Simulation summary

Within DFT (r2SCAN), YO (space group R-3m) is found to have a volume per atom of 18.1 Å³ per atom.